| crystal | space group | functional | calculated band-gap energy [eV] | experimental value |
|---|---|---|---|---|
| Ti₃ZnBi₂Sr₂O₁₂ | Cmm2, orthorhombic | r²SCAN | 2.97 | - |
| Mg₆LuKS₈ | R3̄m, rhombohedral | HSE | 3.84 | - |
| SnSr₂BaS₄ | Cm, monoclinic | TASK | 2.32 | - |
| MoON | Pmmn | r²SCAN | 0.00 | - |
| ordered Mg₀.₅Hg₀.₅Te | R3m, rhombohedral | HSE | 1.03 | - |
| Sn₃Th₁₀O₂₆ | P2/c, monoclinic | HSE | 3.53 | - |
| WSi2N4 | R3m | DD-RSH-CAM with spin-orbit coupling | 2.94 | - |
| InGd₃O₆ | R3̄, rhombohedral | r²SCAN | 3.88 | - |
| HfRb₂O₃ | Pnma, orthorhombic | r2SCAN0 | 5.41 | - |
| BeGa2O4 | Pnma | G0W0 with spin-orbit coupling | 6.27 | - |
| alpha-Mg₂C₃ | - | r2SCANh | 2.52 | - |
| CoFe₂As₂P₄ | P1̄, triclinic | HSE | 1.42 | - |
| LiAg3Si2O6 | Pca21 | HSE | 2.31 | - |
| PdRe2O8 | C2221 | HSE | 3.01 | - |
| Tl₃GeTe₃ | R3̄, rhombohedral | optB88-vdW | 0.77 | - |
| RuNaO₃ | Pnma, orthorhombic | r²SCAN | 0.32 | - |
| wurtzite AlSb | P63mc | HSE | 1.62 | AlSb (phase not stated): band gap = 1.6 eV (indirect, conduction minimum at X) |
| PbTeO₃ | P4₁, tetragonal | G0W0 with spin-orbit coupling | 4.20 | - |
| Al₂LuLaBa₂O₈ | P2₁, monoclinic | HSE | 6.13 | - |
| ReSn₃In₃Si₂O₉ | R3m, rhombohedral | r2SCANh | 2.52 | - |
| 4H-AlN | P63mc | GW (G₀W₀@r2SCAN) | 6.11 | AlN (4H, P63mc): band gap = 5.9 eV (film, 298 K, approximate value, epitaxial layer on 4H-SiC, reflectance spectra) |
| Ag₅Pt₂H₄ | I4/mmm, tetragonal | r2SCAN+D4 | 0.00 | - |
| Ga₃In₄N₇ | P3₁, trigonal | r²SCAN | 0.61 | - |
| Ge₂W₃O₁₃ | P1, triclinic | r²SCAN | 2.58 | - |
| SnIn₂S | I4̄2d, tetragonal | HSE | 0.18 | - |
| C2H4B7N7 | Pm | HSE | 5.67 | - |
| AlBe₈RuCoSi | R3m, rhombohedral | r²SCAN | 0.64 | - |
| AlSe | R3m, rhombohedral | HSE06+D3 | 1.70 | - |
| MgPb₄TeSe₄ | I4/m, tetragonal | r2SCAN+rVV10 | 1.07 | - |
| W2MoS6 | P3m1 | HSE | 1.29 | - |
| HgKCsGe | Ama2, orthorhombic | HSE | 0.78 | - |
| Sr2ScGaO5 | Ima2 | DD-RSH-CAM with spin-orbit coupling | 6.00 | - |